Simulation summary

formula & symmetry & case & functional & result & experiment \\
\hline
Os3Al2Ge3 & P-4n2 & - & r2SCAN & volumetric mass density 11.74 g cm⁻³; decomposition energy (negative if stable) 39 meV/atom; E$_{coh}$ per atom 5.63 eV atom⁻¹ & - \\
Na$_9$Be$_3$B$_{10}$O$_{21}$(BO$_3$) & No. 146 & - & r2SCAN & atomic volume 11.5 Å³/atom & - \\
GeSi$_2$As$_3$ & No. 12 & - & HSE06 with spin-orbit coupling where it matters, averaged at 300 K, over all directions & HSE06 mean hole effective mass m$_h$* 0.53 m0 & - \\
AcCu$_2$Al$_3$ & No. 191 & - & phonons alone in r2SCAN, at 300 K & electron λ$_{mfp}$ (300 K, r2SCAN) 12.1 nm & - \\
2H-MoSe$_2$ & - & - & r2SCAN & ε$_{elec}$ from r2SCAN 12.89 & electronic permittivity = 17.1 (2H, in the basal plane, infrared reflectivity) \\
MgTiSb2O8 & Immm & temperature: 300, grain: 20 & Boltzmann equation in the hybrid HSE06 & HSE06-BTE ⟨κ$_l$⟩ at 300 K 21.68 W/m·K; lattice thermal conductivity along the least conductive direction at 300 K (BTE, HSE06) 14.81 W/m·K; max-to-min anisotropy ratio of the phonon thermal conductivity at 300 K from HSE06 BTE calculations 1.80; mean ratio of phonon linewidth to phonon frequency at 300 K from the Boltzmann equation with HSE06 force constants 1.21 %; off-diagonal fraction κ$_{OD}$/κ$_L$ at 300 K from phonon Boltzmann transport at the HSE06 level 2.21 %; average lattice thermal conductivity at 300 K for a grain size of 20 nm (HSE06) 6.5 W/m·K & - \\
YMg$_3$As$_3$ & No. 148 & - & r2SCAN & G 39 GPa; modulus of elasticity 96 GPa & - \\
YB$_2$C$_4$ & No. 6 & - & r2SCAN & theoretical band gap 0.00 eV & - \\
SrFe$_2$O$_4$ & No. 4 & - & r2SCAN & volumetric mass density 4.26 g cm⁻³; decomposition energy (negative if stable) 8 meV/atom; E$_{coh}$ per atom 5.37 eV atom⁻¹ & - \\
AgRh2Ir3Sb4Te2Se6 & P3 & - & r2SCAN+rVV10 & G 65 GPa; modulus of elasticity 166 GPa & - \\
Cs$_2$RbKHf$_2$Mo$_2$N$_8$ & No. 29 & - & HSE06 & theoretical direct band gap 2.99 eV; volumetric mass density 5.46 g cm⁻³ & - \\
MnAlNbO$_5$ & No. 2 & - & r2SCAN+U & G 59 GPa; modulus of elasticity 153 GPa & - \\
Ga$_3$P$_4$H$_3$ & No. 36 & - & HSEsol & static relative permittivity 8.9 & - \\
Cs6CdTl6Pb6 & R-3 & - & r2SCAN & G 6 GPa; modulus of elasticity 17 GPa & - \\
IrGa2 & Fm-3m & - & r2SCAN+rVV10, from the Fermi surface & mean plasma energy ħω_p 7.74 eV & - \\
LiPbZrVO6 & R3 & - & DD-RSH-CAM with spin-orbit coupling & theoretical band gap 3.18 eV & - \\